amorphous SiO2 film surface with an areal OH density of 4.1/nm², reaction [C2H3O2]* + WF6 → F* + [C2H3O2]WF5 at a full inhibitor layer of acetic acid (bound by AcOH + OH* → C2H3O2* + H2O; 3.4 per nm²), 1.45 nm² cell, gas at 10 Pa; transition-state theory on optB88-vdW//r2SCAN+rVV10 (remark: not checked against measurements; an unconfirmed saddle; one patch of a glass that a learned potential made; the slab has a lower form; with estimated vibrations); common logarithm of the net per-site reaction rate in s⁻¹ at 250 °C, competition from other reactions ignored -10.2; common logarithm of the net per-site reaction rate in s⁻¹ at 400 °C, competition from other reactions ignored -8.1; common logarithm of the net per-site reaction rate in s⁻¹ at 550 °C, competition from other reactions ignored -6.8